Calculated properties

r2SCAN predicts that Y2AlGe (P21/m, monoclinic) has a mean atomic volume of 24 Å^3/atom.